First-principles data

Calculations on BaMn(AsO$_4$)$_2$ [C2/m] (temperature: 300 K) with r²SCAN+U yield a median group speed of heat-carrying modes in the direction of best heat conduction of 2.3 km s⁻¹ and a median phonon lifetime (heat-carrying modes, κ$_{max}$ direction) of 1.1 ps.

With r²SCAN+U and HSE06, we obtain for FeInTeO$_6$ [P4$_2$nm] (remark: signs depend on the cell's orientation) a piezoelectric coefficient d$_{15}$ of -1.9 pC/N, a piezoelectric coefficient d$_{31}$ of -0.1 pC/N and a piezoelectric coefficient d$_{33}$ of 0.2 pC/N.

Calculations on MoO(PO$_4$) [P4/n] (temperature: 300 K) with r²SCAN+U+rVV10 yield a grain-interior phonon thermal conductivity parallel to a at 100 nm grain size of 8.1 W/mK, an intragrain lattice thermal conductivity along b for a grain size of 100 nm of 8.1 W/mK and a grain-interior phonon thermal conductivity parallel to c at 100 nm grain size of 3.7 W/mK.

Calculations on holes in CaAsO$_3$ [P-1] with r²SCAN + spin-orbit coupling yield a largest ratio of power factor to scattering time at 300 K of 8.5 ×10¹⁰ W/(m K² s), a largest ratio of power factor to scattering time at 600 K of 11 ×10¹⁰ W/(m K² s) and a largest ratio of power factor to scattering time at 900 K of 11 ×10¹⁰ W/(m K² s).

With HSE06 + spin-orbit coupling, we obtain for electrons in Sr2CaS3 [P-3m1] a thermoelectric power at 900 K and a carrier density of 1e+18 cm⁻³ of -637 uV/K, a thermoelectric power at 900 K and a carrier density of 1e+19 cm⁻³ of -439 uV/K, a thermoelectric power at 900 K and a carrier density of 1e+20 cm⁻³ of -246 uV/K and a thermoelectric power at 900 K and a carrier density of 1e+21 cm⁻³ of -87 uV/K.

Calculations on GeSiSe$_3$ [C2/m] with HSE06 + spin-orbit coupling yield a carrier concentration n = p in the undoped material at 900 K of 6.4e+15 per cm³.

Calculations on n-type conduction in In$_3$VO$_7$ [Cmcm] with HSE06 + spin-orbit coupling yield a largest ratio of power factor to scattering time at 300 K of 12 ×10¹⁰ W/(m K² s), a largest ratio of power factor to scattering time at 600 K of 28 ×10¹⁰ W/(m K² s) and a largest ratio of power factor to scattering time at 900 K of 46 ×10¹⁰ W/(m K² s).

Calculations on n-type conduction in SnSiO$_3$ [R-3] with r²SCAN + spin-orbit coupling yield a thermoelectric power at 300 K and a carrier density of 1e+18 cm⁻³ of -631 uV/K, a thermoelectric power at 300 K and a carrier density of 1e+19 cm⁻³ of -433 uV/K, a thermoelectric power at 300 K and a carrier density of 1e+20 cm⁻³ of -236 uV/K and a thermoelectric power at 300 K and a carrier density of 1e+21 cm⁻³ of -59 uV/K.

Calculations on LiInS$_2$ [Pna2$_1$] with r²SCAN (remark: signs depend on the cell's orientation) yield a r33 (ionic) of 0.21 pm/V, a r23 (ionic) of 0.26 pm/V, a r51 (ionic) of 0.11 pm/V, a r13 (ionic) of -0.07 pm/V and a r42 (ionic) of -0.04 pm/V.

Calculations on TaS$_2$ [P6$_3$/mmc] with r²SCAN+rVV10 yield a DOS at the Fermi level (SOC included) of 0.63 per eV per atom and a cohesive energy including spin-orbit coupling of 5.85 eV/atom. Experiment gives TaS2 (phase not stated) a cohesive energy of 5.87 eV per atom.

With r²SCAN, we obtain for LaYO$_2$(CN$_2$) [P3m1] a frequency ω of the strongest infrared-active mode of 2110 1/cm, an intensity of the strongest IR band of 3945 km/mol, a summed IR intensity ΣI_IR of 8236 km/mol and an ω$_{LO}$,max of 2206 1/cm.

Calculations on KMgBO3 [P213] with r²SCAN yield a heat capacity per unit mass at constant volume and 298 K of 0.842 J g⁻¹ K⁻¹.